{"formula": "Cu2SiSe3", "sg": "C2, no. 5", "xc": "r²SCAN+rVV10", "cell volume per atom [Å^3/atom]": 20.4}
{"formula": "Mg4Rh7P6", "sg": "Im-3m, no. 229", "xc": "r2SCAN", "magnetic moment per atom [μB per atom]": 0.00}
{"formula": "NiAs2", "sg": "Pbca", "xc": "r2SCAN", "magnetic moment per atom [μB per atom]": 0.00}
{"formula": "Ge grown at 900 °C and doped with Ga to 10^20.22 cm⁻³", "xc": "Our DFT code (r²SCAN)", "remark": "in holes, at the solubility limit", "log10 of the doping limit per cubic centimeter": 20.94}
{"formula": "Er3Ni2Bi3", "sg": "Imm2, no. 44", "xc": "PBEsol", "formation energy from the elements [eV/atom]": -0.74}
{"formula": "GaSb", "xc": "VASP (HSE06, coarse mesh)", "bimolecular radiative recombination coefficient B [10⁻¹⁰ cm³/s]": 1.56, "log₁₀ C_hhe (direct) [cm⁶/s]": -28.56, "lowest indirect valley (X or L) energy above the direct valley [eV]": 0.182}
{"formula": "Mg–P complex in Ga35In1N36", "xc": "HSE06 with charge correction, and PBE+U band edges corrected to HSE06", "E_t − E_v [eV]": 1.104, "optical emission energy E_em [eV]": 1.72}
{"formula": "KNa(N3)2", "sg": "C2/m, no. 12", "xc": "PBEsol, harmonic", "lowest non-acoustic phonon frequency at Γ using the PBEsol functional (negative values denote imaginary modes) [cm^-1]": 24, "highest Γ-point phonon frequency without LO-TO splitting (PBEsol) [cm^-1]": 2229, "lowest phonon frequency at cell-doubling q-points (PBEsol, negative if imaginary) [cm^-1]": 17, "PBEsol minimum phonon frequency ω_min (negative if imaginary, otherwise set to 0) [cm^-1]": 0, "highest phonon frequency calculated with PBEsol [cm^-1]": 2230, "average phonon frequency (PBEsol) [cm^-1]": 486}
{"formula": "(Mg, Te) co-doped GaP–47% InP (10^18.8 cm⁻³ Mg, 10^18.6 cm⁻³ Te) annealed at 600 °C after growth at 1000 °C in 10^−4 bar of hydrogen at anion share 0.68", "xc": "Our DFT code (r²SCAN)", "log₁₀ of the hole density in cm⁻³": 18.37, "common logarithm of the solubility per cubic centimeter": 19.52, "supersaturation (μ − μ_sat) [eV]": -0.147}
{"formula": "barium tellurite (BaTeO3)", "sg": "P21/m, no. 11", "xc": "vdW-DF3-opt2", "formation energy from the elements [eV/atom]": -2.10}
{"formula": "LuPdPb (110) surface", "sg": "F-43m, no. 216", "xc": "r²SCAN+rVV10", "specific surface energy [J/m2]": 1.32}
{"formula": "AlN: AlN with 1 Sc and 2 H added, and 1 Al removed, in charge state +2, structure 2ff19e", "xc": "Our DFT code (PBEsol)", "net change in energy since the start [eV]": 0.06}